Calculations on Ti2IrNiSi2 (P2_1/m) (+1.5% [001] uniaxial strain) with r2SCAN (remark: doubtful: the average over energy may be far from the value at the Fermi level itself, and can even change the other way) yield a near-Fermi-level density of states (DOS, window half-width ≈ 0.4 eV) of 0.608 states/eV per atom.